DFT results

When H interstitial in amorphous Sn-Zn-O (Sn:Zn = 1:2) (charge -1, with H bonded to Sn at 1.72 Å, Zn at 1.78 Å, and 2.23 Å from the nearest O) is calculated with r2SCAN (remark: a learned potential made the glass; this method's wavenumbers just missed their lab check), the ω<sub>max</sub> of H (harmonic) is 1938 cm-1 and the H Bader charge is -0.39 e.

When H interstitial defect in amorphous SnO<sub>2</sub> (charge -1, with H bonded to Sn at 1.72 Å, and 2.12 Å from the nearest O) is calculated with r2SCAN (remark: a learned potential made the glass; this method's wavenumbers just missed their lab check), the ω<sub>max</sub> of H (harmonic) is 1849 cm-1 and the H Bader charge is -0.32 e.

When H interstitial in amorphous In-Hf-O (In:Hf = 5:1) (charge -1, with H bonded to In at 1.73 Å, In at 2.13 Å, and 2.27 Å from the nearest O) is calculated with r2SCAN (remark: a learned potential made the glass; this method's wavenumbers just missed their lab check), the ω<sub>max</sub> of H (harmonic) is 1866 cm-1 and the H Bader charge is -0.41 e.

We ran r2SCAN on an H-occupied O vacancy in amorphous In-Si oxide with In:Si = 14:1 (charge -1, with H bonded to In at 1.87 Å, In at 2.00 Å, and 2.63 Å from the nearest O) (remark: a learned potential made the glass; this method's wavenumbers just missed their lab check) and found that its ω<sub>max</sub> of H (harmonic) is 1278 cm-1 and its H Bader charge is -0.49 e.

When an H-occupied O vacancy in amorphous In-Sn oxide with In:Sn = 5:1 (charge +1, with H bonded to In at 1.84 Å, In at 2.27 Å, and 2.60 Å from the nearest O) is calculated with r2SCAN (remark: a learned potential made the glass; this method's wavenumbers just missed their lab check), the ω<sub>max</sub> of H (harmonic) is 1318 cm-1 and the H Bader charge is -0.44 e.

We ran r2SCAN on an H-occupied O vacancy in amorphous In-Si oxide with In:Si = 5:1 (charge -1, with H bonded to Si at 1.47 Å, and 2.34 Å from the nearest O) (remark: a learned potential made the glass; this method's wavenumbers just missed their lab check) and found that its ω<sub>max</sub> of H (harmonic) is 2240 cm-1 and its H Bader charge is -0.75 e.

When an O vacancy holding one H in amorphous In2O3 (in cells of 150 atoms) (charge +1, with H bonded to In at 1.76 Å, In at 2.39 Å, and 2.52 Å from the nearest O) is calculated with r2SCAN (remark: a learned potential made the glass; this method's wavenumbers just missed their lab check), the ω<sub>max</sub> of H (harmonic) is 1639 cm-1 and the H Bader charge is -0.41 e.

When interstitial hydrogen in amorphous indium aluminum zinc oxide (In:Al:Zn = 3:1:2) (charge -1, with H bonded to In at 1.88 Å, In at 1.94 Å, and 2.69 Å from the nearest O) is calculated with r2SCAN (remark: a learned potential made the glass; this method's wavenumbers just missed their lab check), the ω<sub>max</sub> of H (harmonic) is 1565 cm-1 and the H Bader charge is -0.48 e.

When an H-occupied O vacancy in amorphous In-W oxide with In:W = 5:1 (charge +1, with H bonded to In at 1.80 Å, In at 2.31 Å, and 2.46 Å from the nearest O) is calculated with r2SCAN (remark: a learned potential made the glass; this method's wavenumbers just missed their lab check), the ω<sub>max</sub> of H (harmonic) is 1480 cm-1 and the H Bader charge is -0.45 e.

When H interstitial in amorphous In-Sc-O (In:Sc = 5:1) (charge -1, with H bonded to In at 1.88 Å, In at 1.96 Å, and 2.45 Å from the nearest O) is calculated with r2SCAN (remark: a learned potential made the glass; this method's wavenumbers just missed their lab check), the ω<sub>max</sub> of H (harmonic) is 1507 cm-1 and the H Bader charge is -0.46 e.

When an O vacancy occupied by a single H atom in amorphous In-Mg-Zn-O (In:Mg:Zn = 3:1:2) (charge -1, with H bonded to Zn at 1.59 Å, Zn at 1.81 Å, Mg at 2.22 Å, and 2.36 Å from the nearest O) is calculated with r2SCAN (remark: a learned potential made the glass; this method's wavenumbers just missed their lab check), the ω<sub>max</sub> of H (harmonic) is 1765 cm-1 and the H Bader charge is -0.51 e.

When interstitial hydrogen in amorphous indium tin zinc oxide (In:Sn:Zn = 1:1:1) (charge -1, with H bonded to Zn at 1.71 Å, Zn at 1.72 Å, In at 2.07 Å, and 2.36 Å from the nearest O) is calculated with r2SCAN (remark: a learned potential made the glass; this method's wavenumbers just missed their lab check), the ω<sub>max</sub> of H (harmonic) is 1398 cm-1 and the H Bader charge is -0.45 e.

When interstitial hydrogen in amorphous indium silicon zinc oxide (In:Si:Zn = 3:1:2) (charge -1, with H bonded to Zn at 1.60 Å, Zn at 1.67 Å, and 2.42 Å from the nearest O) is calculated with r2SCAN (remark: a learned potential made the glass; this method's wavenumbers just missed their lab check), the ω<sub>max</sub> of H (harmonic) is 1959 cm-1 and the H Bader charge is -0.44 e.